compound; symmetry; system; method; remark; result
CaTiB4C4; P4/m; -3% biaxial strain in the (001) plane, other dimensions held; PET-OMat-S (machine-learned potential); -; "energy relative to the unstrained structure 42.00 meV/atom; mean in-plane stress (negative in compression) -25.41 GPa"
Zn2SSe; P-4m2; +2% biaxial strain in the (001) plane; CHGNet 0.3.0 (machine-learned potential); -; "energy relative to the unstrained structure 2.238 meV/atom; mean in-plane stress (negative in compression) 0.913 GPa"
CoWP; Pnma; sheared by +2.4% between the [010] and [001] axes; PET-MAD-S 1.6 (machine-learned potential); -; "energy relative to the unstrained structure 2.031 meV/atom; shear stress 2.283 GPa"
rutile (titania); -; under biaxial strain of -1.5% in the (001) plane; Buckingham (force field); -; "energy relative to the unstrained structure 6.672 meV/atom; mean in-plane stress (negative in compression) -7.195 GPa"
fluorite-type nickel disilicide; -; -4.5% [001] uniaxial strain; PET-OMAD-S (machine-learned potential); -; "energy relative to the unstrained structure 10.81 meV/atom; uniaxial stress (tension positive) -5.871 GPa"
W2Mo2S3Se5; P3m1; -0.8% biaxial strain in the (0001) plane; PBE+D3(BJ); -; "energy relative to the unstrained structure 1.898 meV/atom; mean in-plane stress (negative in compression) -1.984 GPa"
diindium tritelluride (In2Te3); -; sheet, isotropic in-plane strain of +2.25%; PBE; -; "energy relative to the unstrained structure 7.434 meV/atom; avg. in-plane σ2D (tension > 0) 1.597 N/m"
NbWO4; Cmmm; uniaxial ε_[100] = -2.4%, ε⊥ = 0; PBEsol; -; "energy relative to the unstrained structure 14.45 meV/atom; uniaxial stress (tension positive) -17.75 GPa"
Ba2TiSnO6; P4/mmm; under biaxial strain of +1% in the (001) plane; r²SCAN; -; "energy relative to the unstrained structure 2.416 meV/atom; mean in-plane stress (negative in compression) 3.171 GPa"
titanium (Ti); Fm-3m; under biaxial strain of -3% in the (110) plane; PET-OMat-S (machine-learned potential); -; "energy relative to the unstrained structure 16.88 meV/atom; mean in-plane stress (negative in compression) -5.478 GPa"
AlB3N3P; Cm; under biaxial strain of +2% in the (001) plane; PBEsol; -; "energy relative to the unstrained structure 8.664 meV/atom; mean in-plane stress (negative in compression) 7.018 GPa"
Ge5Si; P3m1; -1% biaxial strain in the (0001) plane; PBEsol; -; "energy relative to the unstrained structure 2.563 meV/atom; mean in-plane stress (negative in compression) -1.843 GPa"
ordered Zr0.25Ti0.75O2; P2; +0.8% [001] uniaxial strain; rigid-ion Morse (force field); -; "energy relative to the unstrained structure 0.650 meV/atom; uniaxial stress (tension positive) 2.398 GPa"
TaWCo6; P-6m2; under biaxial strain of -2% in the (10-10) plane; MACE-MPA-0 (machine-learned potential); -; "energy relative to the unstrained structure 13.90 meV/atom; mean in-plane stress (negative in compression) -9.559 GPa"
Ba2SrTi3O9; Cmmm; biaxially strained by +2% in the (001) plane, cell otherwise fixed; MACE-MPA-0 (machine-learned potential); -; "energy relative to the unstrained structure 12.13 meV/atom; mean in-plane stress (negative in compression) 7.159 GPa"
nickel(II) chromate (NiCrO4); Cmcm; +1% [100] uniaxial strain; CHGNet 0.3.0 (machine-learned potential); -; "energy relative to the unstrained structure 0.351 meV/atom; uniaxial stress (tension positive) 0.917 GPa"
orthorhombic tridymite (silicon dioxide); C222_1; under biaxial strain of -1% in the (001) plane; Vashishta (force field); -; "energy relative to the unstrained structure 0.607 meV/atom; mean in-plane stress (negative in compression) -0.689 GPa"
AlB2N3; Cmc21; +2.4% shear strain between [010] and [001]; PET-OMat-S (machine-learned potential); -; "energy relative to the unstrained structure 3.202 meV/atom; shear stress 5.792 GPa"
TiMo2; Fmmm; +0.5% biaxial strain in the (010) plane; EAM (force field); -; "energy relative to the unstrained structure 0.918 meV/atom; mean in-plane stress (negative in compression) 1.800 GPa"
Ta3CN2; Amm2; +2.4% [100] uniaxial strain; PBEsol; -; "energy relative to the unstrained structure 12.34 meV/atom; uniaxial stress (tension positive) 14.32 GPa"
Ti3Pt2NiGe3; I-4m2; under biaxial strain of +2.4% in the (001) plane; r²SCAN; -; "energy relative to the unstrained structure 11.84 meV/atom; mean in-plane stress (negative in compression) 4.789 GPa"
wurtzite beryllium selenide; P6_3mc; under biaxial strain of -1.5% in the (0001) plane; PBEsol; -; "energy relative to the unstrained structure 4.856 meV/atom; mean in-plane stress (negative in compression) -3.056 GPa"
LaYO3; P3m1; -1.2% biaxial strain in the (11-20) plane; CHGNet 0.3.0+D3(BJ) (machine-learned potential); -; "energy relative to the unstrained structure 1.554 meV/atom; mean in-plane stress (negative in compression) -1.449 GPa"
NbWCr2N2; P4/nmm; +1.5% biaxial strain in the (100) plane; MACE-MPA-0 (machine-learned potential); -; "energy relative to the unstrained structure 5.289 meV/atom; mean in-plane stress (negative in compression) 4.840 GPa"
FeCo2Pt; P2/m; +3.38% shear strain between [010] and [100]; CHGNet 0.3.0 (machine-learned potential); -; "energy relative to the unstrained structure 1.639 meV/atom; shear stress 1.378 GPa"
Ti2NbVSi4; Pmmm; under biaxial strain of +3% in the (001) plane; PET-MAD-S 1.6 (machine-learned potential); -; "energy relative to the unstrained structure 13.06 meV/atom; mean in-plane stress (negative in compression) 4.767 GPa"
CSi2; C2/m; biaxially strained by -2.4% in the (100) plane, cell otherwise fixed; MEAM (force field); -; "energy relative to the unstrained structure 12.80 meV/atom; mean in-plane stress (negative in compression) -6.847 GPa"
Al4P3Sb; Cm; +3.6% shear strain between [010] and [001]; CHGNet 0.3.0 (machine-learned potential); -; "energy relative to the unstrained structure 1.297 meV/atom; shear stress 0.538 GPa"
Au5Sb; R32; under biaxial strain of -1.6% in the (0001) plane; PBEsol; doubtful; energy relative to the unstrained structure 3.082 meV/atom
wolfram (W); Im-3m; under biaxial strain of -4.5% in the (001) plane; PET-OMat-S (machine-learned potential); -; "energy relative to the unstrained structure 114.0 meV/atom; mean in-plane stress (negative in compression) -25.02 GPa"
CdZn3S2Se2; P3m1; +1.2% [1-100] uniaxial strain; PBE; -; "energy relative to the unstrained structure 0.607 meV/atom; uniaxial stress (tension positive) 0.784 GPa"
Sn2BiNbO6; -; sheet, +0.8% biaxial strain in its plane; r²SCAN; -; "energy relative to the unstrained structure 1.030 meV/atom; avg. in-plane σ2D (tension > 0) 1.005 N/m"